compound, case, theory, mixing energy relative to isostructural GaSe and GaS sheets [meV per atom]
Ga4Se3S, sheet, GGA-PBE, 4.366